Computed values

rev-vdW-DF2 predicts that solid Ga(tBu-dad)I2 (molecular crystal, space group P21, 2 formula units per primitive cell) has an average Ga–I bond length of 2.556 Å, an average Ga–N bond length of 1.947 Å, a shortest intermolecular I···H distance of 3.14 Å, a smallest intermolecular H–H separation of 2.34 Å and a smallest intermolecular C–C separation of 3.61 Å.

r2SCAN-D4//ωB97X-D3(BJ) gives the gas-phase DEA reaction SiH2Cl + e⁻ → SiH2 + Cl⁻ (remark: not checked against measurements) a thermochemical threshold at 0 K of 0.47 eV.

vdW-DF2 predicts that SiH3(NEt2) adsorbed on bare Ir(111) (coverage 0.98 per nm², reacted: split into SiC4H10N (on Ir) and 3 × H (on Ir), 3 Si-H bonds opened) (remark: the same calculation in r2SCAN+rVV10 missed its lab check) has a reactive adsorption energy from the gas (negative if exothermic) of -2.33 eV.

r2SCAN+rVV10 gives RuCpEt(CO)2 adsorbed on Si0.5Ge0.5(100)-(2×1), with one H on each dimer atom (coverage 0.82 per nm², intact) (remark: one random arrangement of the alloy) a total Bader charge summed over the adsorbate atoms, net of nuclear charge of -0.03 e and a vacuum level shift upon adsorption of -0.27 eV.